DFT results

Calculations on Rb₆O (rubidium oxide) (C2/m) with optB86b-vdW yield a magnetic moment of 0.00 μB/atom. Calculations on Tl₂SnSe₂ (thallium tin selenide) (R3̄m) with r2SCAN+rVV10 yield a magnetic moment of 0.00 μB/atom.